Calculated properties

According to r²SCAN, Ta on Hf's site next to a vacancy of Hf in HfZrO4 (Pc) (an ordered alloy) (remark: Ta_Hf–v_Hf(-5) may not be converged; v_Hf can rearrange into a lower defect) has a binding energy of the complex ((Ta_Hf-V_Hf)^{5-} formed from Ta_Hf^{-} + V_Hf^{4-}, energy released on pairing) of -0.18 eV.

At the r²SCAN level, the (100) surface of FeAl (P4/mmm) (ending in Al over Fe) shows a work function φ of 3.96 eV.

At the r²SCAN level, a (001) slab of PrRh2P2 (P4/nmm, tetragonal) (top layer P, then 2 Rh) shows a work function φ of 4.83 eV.

At the r²SCAN level, a (110) slab of dinickel boride (I4/mcm, tetragonal) (top layer a half layer of Ni, then Ni) shows a half the trace of the surface stress tensor (tensile positive) of 2.5 N/m.

At the r2SCAN+rVV10 with HSE06 band edges level, the point defect H_i in GeAsSe (Pnna, orthorhombic) shows a 300 K emission peak width (FWHM) for capture of a VBM hole by the -1 charge state of 0.34 eV.

At the HSE06 level, a (110) slab of skutterudite iridium triarsenide (top layer a half layer of As, then 2 As, from the bulk band edges) shows a conduction band minimum below the vacuum level of 3.76 eV.

At the r²SCAN level, a (111) slab of cubic Laves phase YbRh2 (top layer a half layer of Rh, then Yb) shows a perpendicular relaxation of the outermost rhodium atoms away from the slab's central plane of -0.09 Å.

At the r²SCAN level, a small electron polaron in wolframite-type indium orthovanadate shows a polaron binding energy of 0.14 eV, a trap level below the conduction band edge of 0.50 eV and a lattice deformation energy of 0.36 eV.

According to r²SCAN, a disordered solid solution of ZnTixGe1−xO3 (x = 0.375) (R-3, rhombohedral) has a mean atomic volume of 10.0 Å3/atom.

At the r2SCAN+rVV10 level, NbV2Te6 (C2/m, monoclinic) shows a monolayer strain on release from the crystal of -0.4 %, a repeat distance per layer in the bulk of 6.98 Å and a closest interlayer contact distance of 3.96 Å.

According to r²SCAN, Cr in dilute solid solution in L12 FeNi3 (Pm-3m, cubic) (remark: it replaces Fe) has a solution energy at the solubility limit of 0.02 eV, a solute misfit volume of 1.5 Å³ per solute atom and a solute magnetic moment of 2.8 μ_B.

According to r²SCAN, a neutral Au vacancy in Ca5Au2 (C2/c) (Au-rich) has a formation energy before relaxation of 2.27 eV.

At the r2SCAN+U level, the (110) surface of GeVO4 (Cmmm) (ending in O over Ge, from the bulk band edges) shows a conduction band minimum below the vacuum level of 6.38 eV.

According to r²SCAN, a (101) slab of plutonium(III) oxyfluoride (P4/nmm, tetragonal) (top layer OF, then Pu) has a perpendicular relaxation of the outermost fluorine atoms away from the slab's central plane of -0.12 Å and a perpendicular relaxation of the outermost oxygen atoms away from the slab's central plane of -0.04 Å.

At the r2SCAN+rVV10 level, a (100) slab of Sr4SnSe5 (I4, tetragonal) (top layer a half layer of SnSe, then SrSe, from the bulk band edges) shows a conduction band minimum below the vacuum level of 2.29 eV.

At the r²SCAN level, a small electron polaron in Sr2Bi2O5 (P21/m, monoclinic) (remark: no self-trapped carrier was found) shows a polaron binding energy of 0.00 eV.